Simulation summary

According to rev-vdW-DF2//r²SCAN+rVV10, the reaction GeH3Cl(g) → GeH3* + Cl* (dissociative adsorption; GeH3 goes to the Si rest atom and Cl to the Si adatom) at an adatom and the nearest rest atom (bare Si and bare Si) on adatom-reconstructed clean Si(111)-2×2 (1.54 nm² cell) (remark: r2SCAN+rVV10 missed its lab check on barriers) has a transition-state energy relative to the adsorbed state of 0.40 eV, an apparent barrier referenced to separated reactants of 0.06 eV, an activation energy for the back reaction of 2.34 eV and an energetic span δE, max(E_j − E_i) with state j after state i of 0.40 eV.
At the r²SCAN+rVV10 level, the reaction O-H* + O-La(OH)2* → (O)2La(OH)* + H2O (condensation; following O-H* + LaCp3 → O-La(C5H5)2* + CpH and then O-La(C5H5)2* + H2O → O-La(C5H5)(OH)* + CpH and then O-La(C5H5)(OH)* + H2O → O-La(OH)2* + CpH; the grafted La is bonded to two O and three OH of the surface) on amorphous SiO₂ surface with 4.1 OH groups per square nanometer (1.45 nm² cell) (remark: not checked against measurements; one patch of a glass that a learned potential made; other bonds change too) shows an energy barrier from the path's initial state of 0.03 eV, a back-reaction barrier from the surface-bound products of 0.22 eV and an effective barrier with desorption included (largest climb from any state to a later one along the reaction path) of 0.94 eV.
According to r²SCAN+rVV10, the reaction O-H* + Mn(iPr-amd)2 → O-Mn(iPr-amd)* + HiPr-amd (first ligand exchange; iPr-amd = N,N'-diisopropylacetamidinato) on hydroxylated monoclinic HfO₂(1̄11) surface with terminal and bridging OH densities of 2.3 and 2.3 nm⁻², respectively (1.31 nm² cell) (remark: this method missed its lab check on barriers; a barrierless path may exist; crowded by its periodic images) has a transition-state energy relative to the adsorbed state of 0.41 eV, an apparent barrier referenced to separated reactants of -1.65 eV and a reverse barrier height with respect to the products in their adsorbed state of 0.40 eV.
At the RPBE//r²SCAN+rVV10 level, the etch step (*Ge)GeF3 + HF(g) + NH3(g) → *GeH + GeF4(g) + NH3(g) (HF breaking the last Ge-Ge back bond, with NH3 as the proton's relay; once the site has reacted with 2 HF) on H-terminated Ge(100)-(2×1) (one H per dimer atom) (1.28 nm² cell) (remark: r2SCAN+rVV10 missed its lab check on barriers; a higher saddle may lie on the way; the saddle covers only part of the step) shows a reaction barrier with an intermediate as the reference of 1.05 eV, a ΔE‡ measured from the separated reactants of 0.73 eV and an effective barrier (largest energy rise from an earlier to a later state along the pathway, including desorption) of 1.05 eV.
According to rev-vdW-DF2//r²SCAN+rVV10, the etch step *RuF3 + *F → RuF4(g) (the Ru is an adatom, and takes F from the terrace) on RuAl(110) with 4.0 fluorine atoms per square nanometre on the terrace (1.00 nm² cell) (remark: not checked against measurements; its electronic state is in doubt; r2SCAN+rVV10's magnetism here may be an artefact) has an energy barrier of 1.08 eV and a reverse activation energy from an intermediate of 0.14 eV.
At the HSE06-D3(BJ)//r²SCAN+rVV10 level, the reaction PH2* → PH* + H* (decomposition of an adsorbed fragment; the group's H moves to a surface Al atom that is two bonds from its site, and its P atom bonds to a surface As atom that is three or more bonds from its site) at two bonded surface atoms (Al-PH2 and As-H) on otherwise clean AlAs(110) (1.36 nm² cell) (remark: r2SCAN+rVV10 missed its lab check on barriers; a lower path may exist) shows an E_a of 1.64 eV and a backward energy barrier of 0.93 eV.
According to RPBE//r²SCAN+rVV10, the etch step *OH + *OH → *O + H2O(g) (H2O forming from OH and a neighbouring OH; once the site has reacted with 2 HBr) on uncovered monoclinic WO₃ (001) (1.08 nm² cell) (remark: not checked against measurements; the initial surface may have a lower form) has an energy barrier of 0.95 eV and an energy barrier of the back reaction from the adsorbed products of 1.22 eV.
According to RPBE//r²SCAN+rVV10, the ligand transfer F* + BBr3 → Br* + BFBr2, which hands Br to a top Zn atom (originally bonded to 5 F) on ZnF₂ (110) surface (1.65 nm² cell) (remark: r2SCAN+rVV10 missed its lab check on barriers; a higher saddle may lie on the way; a lower path may exist) has a ΔE‡ relative to the adsorbed state of 0.29 eV, an energy of the TS referenced to the separated reactants of 0.11 eV and an energy barrier of the back reaction from the adsorbed products of 0.26 eV.
According to r²SCAN+rVV10, the ligand transfer F* + AlCl(CH3)2 → CH3* + AlFCl(CH3), which hands CH3 to a top In atom (originally bonded to 6 F; already with 1 CH3 in place of as many F) on InF₃ (011̄2) surface (1.17 nm² cell) (remark: this method missed its lab check on barriers; a higher saddle may lie on the way; a lower path may exist; the barrier may be largely the molecule's release from another site) has a ΔE‡ relative to the adsorbed state of 2.23 eV and an energy of the TS referenced to the separated reactants of -0.22 eV.
At the rev-vdW-DF2//r²SCAN+rVV10 level, the reaction O-InMe2* + O3 → O-InMe(CH2-OOOH)* (oxidant's insertion; following O-H* + InMe3 → O-InMe2* + CH4; the grafted In is bonded to one O and one OH of the surface) on hydroxylated cubic bixbyite In₂O₃(111) with 3.4 bridging OH groups per nm² (1.78 nm² cell) (remark: not checked against measurements; a higher saddle may lie on the way; a lower path may exist; one determinant describes ozone poorly) shows a transition-state energy relative to the adsorbed state of 0.81 eV, an apparent barrier referenced to separated reactants of 0.30 eV, an activation energy for the back reaction of 2.42 eV and an energetic span δE, max(E_j − E_i) with state j after state i of 0.81 eV.
According to r²SCAN+rVV10, the reaction Si-H + NH3 → Si-NH2 + H2 of one molecule with one Si-H bond in H₁₂Si₁₀₈ model of a-Si:H with 10% H (at the bond with the lowest transition state found) (remark: barely checked against measurements; a learned potential made the glass; probably about 0.2 eV too low, to judge by coupled cluster on molecules) has an activation energy E_a from the lowest-energy pre-reaction state at the bond of 0.81 eV.
At the r²SCAN+rVV10 level, the etch step (*N)3Si(NH2) + HCl(g) → (*N)3SiCl + NH3(g) (HCl replacing NH2) on a-Si₃N₄ with 4.3 NH₂/nm² and 4.3 NH/nm² (at the Si that starts bonded to N at 1.72, N at 1.75, N at 1.77 and N at 1.77 Å, whose 1.72 Å bond breaks, 1.16 nm² cell) (remark: this method missed its lab check on barriers; a higher saddle may lie on the way; its edge-sharing tetrahedra may be unusually reactive; one patch of a glass that a learned potential made; one site of one small amorphous model; the saddle covers only a later part of the step; the surface is metastable, as it has a lower form) shows an intrinsic activation barrier (referenced to the adsorbed reactants) of 1.81 eV and a ΔE‡ measured from the separated reactants of 0.45 eV.
At the HSE06-D3(BJ)//r²SCAN+rVV10 level, the reaction O-H* + Ta(NMe2)5 → O-Ta(NMe2)4* + HNMe2 (first ligand exchange) on hydroxylated beta-Ga₂O₃ (010) surface with 5.8 terminal and 5.8 bridging OH groups per square nanometre (1.37 nm² cell) (remark: r2SCAN+rVV10 missed its lab check on barriers) shows a transition-state energy relative to the adsorbed state of 0.46 eV and an apparent barrier referenced to separated reactants of -0.64 eV.
At the ωB97M-V//r²SCAN+rVV10 level, the reaction SiH2Cl2(g) + H* → SiHCl2* + H2(g) (exchange with a surface group; the two bonds swap partners) at a surface Sn atom next to Ge on H-covered Ge(001)-2×1 (2.56 nm² cell) (remark: not checked against measurements; a lower path may exist) shows a transition-state energy relative to the adsorbed state of 2.49 eV, an apparent barrier referenced to separated reactants of 2.15 eV, a reverse barrier height with respect to the products in their adsorbed state of 2.63 eV and an overall reaction barrier, maximum energy rise from any state to a subsequent state, including product desorption of 2.49 eV.
According to HSE06-D3(BJ)//r²SCAN+rVV10, the reaction H(g) + SiH2Cl* → SiH2* + HCl(g) (abstraction by a radical) at a surface Si atom on otherwise H-covered 4H-SiC(0001) (a neighbouring Si bears H, 0.98 nm² cell) (remark: r2SCAN+rVV10 missed its lab check on barriers) has a transition-state energy relative to the adsorbed state of 0.45 eV, an apparent barrier referenced to separated reactants of 0.45 eV, a reverse barrier height with respect to the products in their adsorbed state of 0.74 eV and an overall reaction barrier, maximum energy rise from any state to a subsequent state, including product desorption of 0.45 eV.
At the rev-vdW-DF2 on r²SCAN+rVV10 geometries level, the reaction La-O + H2 → La-H + H-O of one molecule with one La-O bond in a-La₂O₃ (at the bond with the lowest transition state found) (remark: barely checked against measurements; a learned potential made the glass; probably about 0.2 eV too low, to judge by coupled cluster on molecules; the search is unsure in glasses with a metal; not counting bonds whose product is barely a minimum; the attacked bond doesn't fully break) shows an activation energy E_a from the lowest-energy pre-reaction state at the bond of 0.12 eV.